When AlB2-type B2Ti (+1% (0001) biaxial strain) is calculated with r²SCAN, the energy relative to the unstrained cell is 3.671 meV/atom and the mean in-plane stress, positive in tension is 6.708 GPa.